DFT results

r2SCAN+D3(BJ) run on Cs5CuAs2 (space group R-3m), Ba_Cs defect (14-fold site), site fraction 1/20 finished: cell spin magnetic moment = 1 μ_B, highest spin moment of any atom = 0.097 μ_B
MS1 run on double perovskite strontium aluminum tantalate, In_Sr defect, doped with 25% indium (remark: doubtful: the moment doesn't fit the electron count, so bands are partly filled on this k-mesh) finished: cell spin magnetic moment = 0.874 μ_B, highest spin moment of any atom = 0.435 μ_B
r2SCAN run on Ba6Ni5O15 (space group R32), Co substituting for Ni (site 3 of 3), 1 in 5 finished: cell spin magnetic moment = 3.002 μ_B, highest spin moment of any atom = 1.754 μ_B
LDA run on Cr3GeC (space group Cmcm), Si substituting for Ge, 1 in 6 (remark: doubtful) finished: cell spin magnetic moment = 5.407 μ_B
rev-vdW-DF2 run on β-gallium(II) sulfide, Pb_S defect, site fraction 1/16 (remark: doubtful: the moment doesn't fit the electron count, so bands are partly filled on this k-mesh) finished: cell spin magnetic moment = 0.625 μ_B, highest spin moment of any atom = 0.113 μ_B
LDA run on barium indate (space group P4/mmm), Cd_In defect, site fraction 1/8 (remark: doubtful: the moment doesn't fit the electron count, so bands are partly filled on this k-mesh) finished: cell spin magnetic moment = 0.527 μ_B, highest spin moment of any atom = 0.054 μ_B
HSE06+D3(BJ) run on Ga8Te4Se3S (space group P1), Pb_Ga defect (site 3 of 8), site fraction 1/16 (remark: doubtful) finished: cell spin magnetic moment = 0.500 μ_B, highest spin moment of any atom = 0.075 μ_B
PBEsol run on hexagonal GST-147 (space group P-3m1), Pt_Sb defect (site 1 of 2), site fraction 1/16 (remark: doubtful) finished: cell spin magnetic moment = 0.000 μ_B, highest spin moment of any atom = 0.000 μ_B